First-principles data

antipolar Pbca ZrO2:Al (Al on 6.25% of cation sites, compensating O vacancies on 1.56% of O sites), adjacent cation planes normal to c of the polar phase filled with dopant in turn, variable-cell relaxation to zero stress, Zr30Al2O63 supercell | r²SCAN+rVV10 | mean Bader charge on Al atoms: 2.59 e | mean Bader charge on Zr atoms: 2.69 e | mean Bader charge on O atoms: -1.36 e
Al,Cl-codoped t-Hf0.5Zr0.5O2 (P42/nmc) with 6.25% Al on the cation sublattice and 3.12% Cl on the anion sublattice, unstressed, disorder represented by a single Hf15Zr15Al2O62Cl2 quasirandom cell | r²SCAN+rVV10 | mean Bader charge on Al atoms: 2.57 e | mean Bader charge on Hf atoms: 2.73 e | mean Bader charge on Zr atoms: 2.69 e | mean Bader charge on O atoms: -1.37 e | mean Bader charge on Cl atoms: -0.76 e
(Mg, V) co-doped layered hexagonal AlN with 25% Mg and 12.5% V on the cation sites, layers held flat, unstressed, disorder represented by a single Al30Mg12V6N48 quasirandom cell | r²SCAN+rVV10 | mean Bader charge on Al atoms: 2.52 e | mean Bader charge on V atoms: 2.01 e | mean Bader charge on Mg atoms: 1.71 e | mean Bader charge on N atoms: -2.25 e
layered hexagonal (held flat) Al0.75Sc0.25N with Be on 8.33% of the cation sites and O on 8.33% of the anion sites, stress-free, one quasi-random Al32Sc12Be4N44O4 cell | r²SCAN+rVV10 | mean Bader charge on Al atoms: 2.52 e | mean Bader charge on Be atoms: 1.75 e | mean Bader charge on Sc atoms: 1.89 e | mean Bader charge on N atoms: -2.35 e | mean Bader charge on O atoms: -1.68 e
(Zn, Zr) co-doped layered hexagonal AlN with 16.7% Zn and 16.7% Zr on the cation sites, layers held flat, in-plane lattice fixed to that of wurtzite (0001) at -1% biaxial strain, one Al32Zn8Zr8N48 special quasirandom structure | r²SCAN+rVV10 | mean Bader charge on Al atoms: 2.51 e | mean Bader charge on Zn atoms: 1.10 e | mean Bader charge on Zr atoms: 2.29 e | mean Bader charge on N atoms: -2.24 e
Hf0.75Zr0.25O2 + 12.5 at.% Al (cation basis), orthorhombic Pbca, antipolar, with 3.12% of O sites empty to balance the dopant charge, unstressed, disorder represented by a single Hf21Zr7Al4O62 quasirandom cell | r²SCAN+rVV10 | mean Bader charge on Al atoms: 2.59 e | mean Bader charge on Hf atoms: 2.72 e | mean Bader charge on Zr atoms: 2.69 e | mean Bader charge on O atoms: -1.39 e